First-principles data

formula, space group, case, theory, remark, a_iso(⁹¹Zr) [MHz]
monoclinic ZrO2, P21/c, "Y on Zr's site next to a vacancy of O, charge 0, spin 1/2, on the O site with 3 Zr at a mean 2.09 Å, about C1 symmetry, nucleus: Zr with 6 O at 2.05 to 2.27 Å, 3.49 Å from the atom with the most spin", HSE, "hardly checked against measurements for such a metal; much of the isotropic part may be the PAW potential's error; the isotropic part is numerically unsure by about 3 MHz; the orbital term is left out, and may be large; the isotropic part lacks core polarization", -37.3